Calculated properties

With r2SCAN+rVV10, we obtain for the band of the bend of OH bonded to Si (mixed with the motion of the slab's own bonds; Si-O stretch of OH bonded to Si; 4 modes per cell) at the reacting site before the step O-H* + HfCp(NMe2)3 → O-Hf(C5H5)(NMe2)2* + HNMe2 on α-cristobalite SiO2(101) surface with 4.9 single silanol groups per nm² (cell area 1.6 nm²) (remark: such values missed their lab check in r2SCAN+rVV10) a harmonic wavenumber of the band's lowest mode of 952 cm-1, a harmonic wavenumber of the band's highest mode of 984 cm-1, a harmonic wavenumber (as seen by a field normal to the surface) of 958 cm-1 and a harmonic wavenumber (as seen by a field parallel to the surface) of 972 cm-1.
Calculations on the band of the bend of SiH bonded to three Si (2 modes per cell) at the reacting site before the step H* + H* → H2(g) (at neighbouring atoms of two dimers in one row (Si-H and Ge-H)) on otherwise clean Si(001)-2×1 (2.4 nm² cell) with r2SCAN+rVV10 yield a harmonic wavenumber of the band's lowest mode of 615 cm-1 and a harmonic wavenumber of the band's highest mode of 621 cm-1.
Calculations on the band of the Si-N stretch of NH2 bonded to Si (mixed with the motion of the slab's own bonds; 2 modes per cell) at the reacting site after the step N-H* + MoCl5 → N-MoCl4* + HCl on (0001) face of beta-Si3N4 carrying 6.0 NH2 sites and 6.0 NH sites per nm² (cell area 1.5 nm²) with r2SCAN+rVV10 (remark: such values missed their lab check in r2SCAN+rVV10; the product may have lower forms) yield a harmonic wavenumber of the band's lowest mode of 856 cm-1 and a harmonic wavenumber of the band's highest mode of 876 cm-1.